Simulation summary

When the 12 non-hydroxyl O atoms (those within 4 Å of the defect) at interstitial H (charge +1; as a hydroxyl; nearest metals Zn at 2.2 Å, Zn at 2.4 Å, Zn at 2.5 Å, Ga at 2.5 Å and In at 2.7 Å) in amorphous In-Ga-Zn oxide (In:Ga:Zn = 1:1:2) is calculated with r²SCAN (remark: not checked against measurements; a learned potential made the glass; without the cell's charged background, about 0.2 eV higher per unit of positive charge), the mean initial-state ΔE$_B$(O 1s) relative to the same atoms with no defect is 0.19 eV.
When P adlayer on the Rh(211) surface (periodic surface cell of 1.07 square nanometres) is calculated with r²SCAN+rVV10//rev-vdW-DF2 (remark: the surface itself rearranges; the slab's lower magnetic state isn't used), the adsorbate formation energy averaged over the layer, 16.9 nm⁻², with chemical potentials set by PH$_3$(g) and H$_2$(g) is -1.29 eV.
We ran HSE06-D3(BJ) on r²SCAN+rVV10 geometries on a parallel bilayer of H-MoTe2 midway between AbA BcB and AbA CaC stacking (at +2% biaxial strain, sites lettered from the bottom, anions in capitals) (remark: not checked against measurements; sensitive to the layer spacing, which this method didn't relax) and found that its energy relative to AbA BcB stacking is 45.27 meV per unit cell.
When the reaction Mo(C6H6)2 → Mo(C6H6)* + C6H6 on a-HfO$_2$ slab with 6.7 surface OH per nm² (surface cell area 1.19 nm², p = 10 Pa) is calculated with transition-state theory on HSE06-D3(BJ)//r²SCAN+rVV10 (remark: r2SCAN+rVV10 missed its lab check on sticking probabilities; a lower path may exist; a structure isn't fully relaxed; its electronic state is in doubt; one patch of a glass that a learned potential made; the saddle covers only part of the step; the saddle may be that of another motion), the log10 of the net rate per site in s⁻¹ at 150 °C, ignoring competing reactions is -8.7, the log10 of the net rate per site in s⁻¹ at 250 °C, ignoring competing reactions is -5.0, the log10 of the net rate per site in s⁻¹ at 350 °C, ignoring competing reactions is -4.0 and the log10 of the net rate per site in s⁻¹ at 450 °C, ignoring competing reactions is -3.4.
When an In atom (bonded to 4 O; to 5 O without the defect; 2.21 Å from the defect) at an O vacancy (charge +2; the missing O was bonded to 1 In, 1 Ga and 2 Zn; nearest metals Zn at 2.1 Å, In at 2.2 Å, Zn at 2.3 Å, Ga at 2.6 Å and Ga at 3.6 Å) in InGaZnO$_4$ quenched into the amorphous state at 3 K ps⁻¹ is calculated with r²SCAN (remark: such values missed their lab check, which had only other elements; a learned potential made the glass; includes a lasting rearrangement of the glass; the sign means little, as η is near 1), the ¹¹⁵In NMR quadrupolar coupling parameter C_Q is 202 MHz and the asymmetry parameter η of the electric field gradient tensor is 0.96.
When the 91 O atoms in amorphous oxide with a metal composition of In:Ga:Zn = 2:1:2 (quenched structure 3, no defects) is calculated with LAK on r²SCAN geometries (remark: such values missed their lab check; a learned potential made the glass), the ¹⁷O C_Q magnitude averaged over all sites is 2.93 MHz, the mean abs(C_Q) of ¹⁷O (28 sites, O–metal CN = 3) is 4.15 MHz and the mean abs(C_Q) of ¹⁷O (62 sites, O–metal CN = 4) is 2.39 MHz.
We ran HSE on the P$_{N}$-H$_{i}$ complex in wurtzite GaN (P6$_3$mc, hexagonal) (ground-state structure at each charge state q) (remark: not checked against measurements) and found that its (1+/1-) thermodynamic transition level above the valence band edge is 2.68 eV, its pressure coefficient of ε(+1/-1) − E$_V$ is -7 meV/GPa and its rate of change with pressure of E$_C$ − E$_T$ for the (+1/-1) level is 45 meV/GPa.
We ran rev-vdW-DF2//r²SCAN+rVV10 on the etch step (*Si)SiH(OH)2 + HF(g) → *SiH + SiHF(OH)2(g) (HF breaking the last Si-Si back bond) on Si(111):H (1 H per top Si) (lateral cell size: 1.15 nm²) (remark: r2SCAN+rVV10 missed its lab check on barriers) and found that its intrinsic activation barrier (referenced to the adsorbed reactants) is 1.45 eV, its ΔE$_{TS}$ vs. isolated reactants is 1.00 eV and its reverse barrier from the adsorbed products is 2.44 eV.